At the HSE06 on r²SCAN geometries level, a Zn atom (bonded to 3 O; to 4 O without the defect; 2.68 Å from the defect) at an O vacancy (charge +2; the missing O was bonded to 1 In and 2 Zn; nearest metals Zn at 2.6 Å, Zn at 2.7 Å, In at 3.1 Å, Zn at 3.5 Å and Ga at 3.6 Å) in a-InGaZnO4 obtained at a quenching rate of 270 K ps⁻¹ (remark: such values missed their lab check; a learned potential made the glass; includes a lasting rearrangement of the glass) shows a quadrupole coupling C_Q of ⁶⁷Zn of 53.0 MHz.